DFT results

Task: estimate the r2SCAN result for monoclinic Mn₂FeC [P2₁/c].
Answer: volume per atom 10.3 Å³/atom

Task: estimate the r2SCAN+U result for BeCoSi2O6 [Ibam].
Answer: volume per atom 12.3 Å³/atom

Task: estimate the r2SCAN+rVV10 result for tetragonal BaGaBi₂ [P4/mmm].
Answer: volume per atom 31.2 Å³/atom

Q: What does r2SCAN+rVV10 give for monoclinic AgAsBr₄ [C2/c]?
A: The volume per atom is 28.0 Å³/atom.